MoPtCo [P2₁/m]
functional: HSEsol
calculated band gap: 0.0 eV

Cs₃SO₄H [P-43m], uniaxial strain ∥ [111]: +2%
functional: HSE06
calculated band gap: 3.9 eV